Simulation summary

crystal, space group, system, method, remark, "adsorption energy per H atom relative to ½ H2 (negative = bound, no ZPE) [eV]"
NiSi, Pnma, "free-standing 1.28 nm thick (100) film, 20 atomic layers, both faces Si-terminated and cut 0.87 Å above the next Ni layer, with 5.4 H atoms/nm² adsorbed in an ordered layer on the top face", RPBE on rescaled r2SCAN geometries, not checked against measurements, -0.28
niobium arsenide (NbAs), I41md, "freestanding (112) thin film (t = 1.13 nm), 10 atomic layers, unlike faces with the top one Nb-terminated, with 3.2 H atoms/nm² adsorbed in an ordered layer on the top face", RPBE on rescaled r2SCAN geometries, not checked against measurements, -0.75